formula & symmetry & method & electrons per atom (filled shells, Sc 3d) & band centre from the Fermi level (filled shells, Sc 3d) [eV] & electrons per atom (filled shells, Ni 3d) & band centre from the Fermi level (filled shells, Ni 3d) [eV] & electrons per atom (filled shells, Pt 5d) & band centre from the Fermi level (filled shells, Pt 5d) [eV] \\
\hline
orthorhombic Cu1 Ni1 Pt2 Sc2 & Ibam & r2SCAN & 1.8 & -2.50 & 8.9 & -1.29 & 9.1 & -3.76 \\